- Ca2 Ga1 N4 P1 in I-4: DFT (r2SCAN) magnetic moment per atom 0.00 μ_B/atom
- Fe1 O5 Ti2 in C2/c: r2SCAN+U magnetic moment per atom 0.00 μ_B/atom
- 5H-BaVO3: DFT (r2SCAN) magnetic moment per atom 0.00 μ_B/atom
- Ba3 Cl2 Ga5 K1 Se10 in P1: r2SCAN+rVV10 magnetic moment per atom 0.00 μ_B/atom
- Ca2LaTaO6 in Pc: DFT (r2SCAN) magnetic moment per atom 0.00 μ_B/atom
- RbDyMgSe3 in Cmcm: r2SCAN+rVV10 (remark: 4f moments left out) magnetic moment per atom 0.00 μ_B/atom
- Si1 Ti3 in Cmcm: DFT (PBEsol) magnetic moment per atom 0.00 μ_B/atom
- Zr2Fe12P7 in P-6: DFT (r2SCAN) (remark: the magnetic order is undecided) magnetic moment per atom 0.00 μ_B/atom
- B3 Ba5 C1 N1 O9 in C222_1: DFT (r2SCAN) magnetic moment per atom 0.00 μ_B/atom
- Hf1 In2 Zr9 in P4/mmm: r2SCAN+rVV10 magnetic moment per atom 0.00 μ_B/atom
- cubic BaTiO3 in Pm-3m: r2SCAN+rVV10 magnetic moment per atom 0.00 μ_B/atom
- In8 Sc1 Te16 Y7 in R-3m: HSEsol magnetic moment per atom 0.00 μ_B/atom
- Pt3 Sc2 Ti1 in Immm: r2SCAN+rVV10 magnetic moment per atom 0.00 μ_B/atom
- Cu1 Sb3 in R-3m: r2SCAN+rVV10 magnetic moment per atom 0.00 μ_B/atom
- C4 Ga1 Nb6 in Cmcm: DFT (r2SCAN) magnetic moment per atom 0.00 μ_B/atom
- In6 Mg2 Sn1 in P-1: r2SCAN+rVV10 magnetic moment per atom 0.00 μ_B/atom
- Cu2 Mg1 S3 Se1 Si1 in Cm: r2SCAN+rVV10 magnetic moment per atom 0.00 μ_B/atom
- Ce1 Ir1 Si2 in Cmcm: DFT (r2SCAN) magnetic moment per atom 0.00 μ_B/atom
- Al1 Ba3 P3 in Cmce: r2SCAN+rVV10 magnetic moment per atom 0.00 μ_B/atom
- CeRuAsN in P4/nmm: r2SCAN+rVV10 magnetic moment per atom 0.00 μ_B/atom
- Cd8 Ge1 Hg3 S12 in P1: HSEsol magnetic moment per atom 0.00 μ_B/atom
- As1 O4 Sb1 in P2_1/m: r2SCAN+rVV10 magnetic moment per atom 0.00 μ_B/atom
- Bi1 Rb1 S2 in R-3m: r2SCAN+rVV10 magnetic moment per atom 0.00 μ_B/atom
- Cl1 Sb2 Te1 in R-3m: r2SCAN+rVV10 magnetic moment per atom 0.00 μ_B/atom
- La3 Pd4 in R-3: DFT (r2SCAN) magnetic moment per atom 0.00 μ_B/atom
- C1 Hf2 in P-3m1: DFT (r2SCAN) magnetic moment per atom 0.00 μ_B/atom
- Mo2 S3 in P2_1/m: r2SCAN+rVV10 (remark: the magnetic order is undecided) magnetic moment per atom 0.03 μ_B/atom
- Ca2 Mg1 O3 in P-3m1: DFT (r2SCAN) magnetic moment per atom 0.00 μ_B/atom
- La2HgO4 in C2/m: hybrid DFT (HSE06) magnetic moment per atom 0.00 μ_B/atom
- ThPd2Ge2 in I4/mmm: DFT (r2SCAN) magnetic moment per atom 0.00 μ_B/atom
- Mg4HfN4 in P-1: DFT (r2SCAN) magnetic moment per atom 0.00 μ_B/atom
- Mo2P3 in C2/m: DFT (r2SCAN) magnetic moment per atom 0.00 μ_B/atom